Simulation summary

Within DFT-LDA, a neutral missing Ti atom (v_Ti) in tetragonal Al4Ti2Y [#139] (cell size N_atoms = 28) is found to have a density of states within about 0.4 eV of the Fermi energy of 0.938 states/eV per atom.
Within SOGGA, Ir-site Cu (Cu_Ir) (site 1 of 2) in orthorhombic Co3Ir3WNb [#38] (site fraction 1/12) is found to have a density of states within about 0.4 eV of the Fermi energy of 0.735 states/eV per atom, a spin polarization near EF of -6.66 %, a M_tot per cell of 4.751 μ_B and a maximum atom-resolved spin moment of 0.933 μ_B.
Within r2SCAN+D3(BJ), As-site S (S_As) (site 2 of 3) in orthorhombic Ga7P3As3Sb [#44] (site fraction 1/6) is found to have a theoretical largest gap near EF of 0.781 eV and a theoretical E_LUMO − E_HOMO of 0.000 eV.
A (001)-oriented surface of monoclinic In6NiRh5 [#10] (d_slab = 6.8 Å) was studied in GGA-PBEsol (remark: doubtful: the k-mesh, or the interpolation on it, may be too coarse), where its vacuum work function equals 4.74 eV.
Within r²SCAN, cubic Cr3Ge [#223] is found to have a density of states within about 0.4 eV of the Fermi energy of 0.717 states/eV per atom.
Within MS1, the (110) surface of Ge2SnTe4 [C2/m] (11.6 Å film) is found to have a density of states within about 0.2 eV of the Fermi energy of 0.201 states/eV per atom.
Within r2SCAN+D3(BJ), a two-dimensional structure of rhombohedral VTe2 [#160] (N = 4 layers) is found to have a total magnetic moment per atom of 0.33 μB per atom.
A (10-11)-oriented surface of rhombohedral Pt6ScMg8 [#148] (d_slab = 12.3 Å) was studied in r²SCAN, where its surface formation energy equals 1.28 J/m2.
A neutral Ag-on-Nb antisite in Ag3NbSe2Te2 [Cmm2] (32-atom cell) was studied in r²SCAN, where its mean outward relaxation of the nearest neighbours around the defect equals 0.135 angstrom and its largest atomic shift in the host crystal equals 0.201 angstrom.
Within HSE, monoclinic W3As5Br [#8] (widely separated impurity pair) (remark: doubtful: it includes the strain energy of another functional's geometry) is found to have an E_int of the pair (< 0 for attraction) of -0.451 eV.
Within HSE, tetragonal RhIr2 [#141] is found to have a density of states within about 0.4 eV of the Fermi energy of 0.803 states/eV per atom.
Within HSE, tetragonal Zn2PdZr3 [#123] is found to have a theoretical band-gap energy of 0.00 eV.
Within HSE, a neutral missing Au atom (v_Au) in tetragonal In2AuPd5 [#139] (cell size N_atoms = 32) is found to have a density of states within about 0.4 eV of the Fermi energy of 0.282 states/eV per atom.
Within DFT-LDA, a neutral missing Si atom (v_Si) (site 2 of 4) in orthorhombic SnSi4C [#44] (cell size N_atoms = 30) is found to have a density of states within about 0.4 eV of the Fermi energy of 0.091 states/eV per atom.
Within MACE-MPA-0 (machine-learned potential), a neutral missing Si atom (v_Si) (site 11 of 12) in monoclinic ordered Ge0.25Si0.75 [#6] (32-atom supercell, Ge-rich conditions) is found to have an energy of formation of 2.78 eV.
TlMnAsI6 [P312] was studied in GAM, where its total magnetic moment per atom equals 0.56 μB per atom.
Mg2Cd3AgCu2 [C222] was studied in HSE, where its theoretical band-gap energy equals 0.00 eV.
A neutral Ga-on-In antisite (Ga_In) (site 4 of 5) in trigonal GaIn5Se6 [#156] (36-atom supercell, referenced to the pure elements) was studied in r2SCAN+D3(BJ), where its energy of formation equals 0.04 eV.
Within r²SCAN, tetragonal Rh3La2MgGe4 [#115] is found to have a density of states within about 0.4 eV of the Fermi energy of 0.585 states/eV per atom.
Within GGA-PBEsol, a neutral P vacancy (site 1 of 2) in B4P3Sb [Amm2] (64-atom cell) (remark: doubtful) is found to have a M_tot per cell of 0.451 μ_B and a maximum atom-resolved spin moment of 0.060 μ_B.
The (100) surface of HfCoSi3 [Cmmm] (3.8 Å film) was studied in r²SCAN, where its density of states within about 0.2 eV of the Fermi energy equals 0.792 states/eV per atom.
Within r²SCAN, monoclinic Ru4Li3NaO8 [#12] is found to have an average distance between Li and its 6 nearest neighbours of 2.070 angstrom and an average distance between Na and its 6 nearest neighbours of 2.168 angstrom.
monoclinic Bi2Sr2O2Te3 [#12] was studied in r²SCAN (remark: doubtful), where its reciprocal of the direction-averaged inverse hole effective mass equals 0.278 m_e.
Sn-site Ti (Ti_Sn) in A15 SnNb3 (site fraction 1/8) was studied in PET-MAD-S 1.6 (machine-learned potential), where its substitutional energy equals 0.87 eV.
Within r2SCAN+D3(BJ), a neutral missing Sr atom (v_Sr) (site 1 of 2) in orthorhombic AlMoSr4O8 [#65] (cell size N_atoms = 28) is found to have a density of states within about 0.4 eV of the Fermi energy of 0.000 states/eV per atom and a M_tot per cell of 0.000 μ_B.
monoclinic ordered Sn0.5Si0.4Ge0.1 [#8] was studied in HSE (remark: doubtful: it includes the strain energy of another functional's geometry), where its E_f equals 0.14 eV/atom.
A (101)-oriented surface of tetragonal CuNiMg4 [#124] (d_slab = 4.0 Å) was studied in r2SCAN+rVV10, where its vacuum work function equals 3.53 eV.
Y-site Rh (Rh_Y) in triclinic Y2C3N6 [#2] (site fraction 1/6) was studied in SG4, where its substitutional energy equals 7.82 eV.
monoclinic BiSb2As5Te6 [#6] was studied in SCAN+rVV10 (remark: doubtful: it relaxed to a cell whose proportions differ from the given one's by over 8%), where its atomic volume equals 27.7 Å³ per atom.
A (110)-oriented surface of tetragonal NiCo3Mn4 [#123] (d_slab = 8.0 Å) was studied in r2SCAN+rVV10 (remark: doubtful: it includes the strain energy of another functional's geometry), where its surface formation energy equals 2.66 J/m2.
rhombohedral ScI3 [#148] was studied in HISS, where its theoretical band-gap energy equals 3.65 eV.
A (11-20)-oriented surface of rhombohedral Cu2RhBa [#166] (d_slab = 4.3 Å) was studied in GGA-PBEsol, where its surface formation energy equals 1.19 J/m2.